Simulation summary

Ni3Zn2Al (P4/mmm), (101) surface, 5.3 Å film
functional: PBE
mean nearest-neighbour (NN) spacing: 2.414 Å
geometric slab thickness excluding atomic radii: 4.484 Å
shortest interatomic contact: 2.374 Å